Crystal	Space group	Case	Functional	Remark	Result
Li2FeTe2	P-4m2	-0.5% biaxial strain in the (001) plane	SevenNet-l3i5 (machine-learned potential)	not the ground state	energy relative to the unstrained cell 0.142 meV/atom; mean in-plane stress, positive in tension -0.178 GPa
orthorhombic Hf3N2O3	Cmcm	+2.25% uniaxial strain parallel to [001]	MACE-MPA-0 (machine-learned potential)	-	energy relative to the unstrained cell 4.880 meV/atom; uniaxial stress, positive in tension 4.807 GPa
TiSiO4	Cmmm	-3% biaxial strain in the (001) plane	PET-MAD-S 1.6 (machine-learned potential)	-	energy relative to the unstrained cell 24.97 meV/atom; mean in-plane stress, positive in tension -15.58 GPa
rhombohedral perovskite KNbO3	-	+1% (0001) biaxial strain	DFT (PBE)	-	energy relative to the unstrained cell 1.836 meV/atom; mean in-plane stress, positive in tension 2.309 GPa
tetragonal Ba2TiSnO6	P4/mmm	uniaxial strain ∥ [001]: +3%, transverse dimensions constant	PET-MAD-S 1.6 (machine-learned potential)	-	energy relative to the unstrained cell 10.19 meV/atom; uniaxial stress, positive in tension 7.649 GPa
GaSbP6	R3m	+2% biaxial strain in the (0001) plane	PET-OMAD-S (machine-learned potential)	-	energy relative to the unstrained cell 5.367 meV/atom; mean in-plane stress, positive in tension 2.257 GPa
HfZrN2	C2/m	-3.6% uniaxial strain along [010]	CHGNet 0.3.0 (machine-learned potential)	-	energy relative to the unstrained cell 6.221 meV/atom; uniaxial stress, positive in tension -4.645 GPa
hexagonal LaPt5	P6/mmm	+0.8% uniaxial strain parallel to [1-100]	DFT (PBEsol)	-	energy relative to the unstrained cell 0.706 meV/atom; uniaxial stress, positive in tension 1.595 GPa